DFT results

formula	symmetry	theory	density of states within about 0.2 eV of the Fermi level [states/eV per atom]
tetragonal RuMn4Nb5	P4/mmm	DFT-LDA	0.548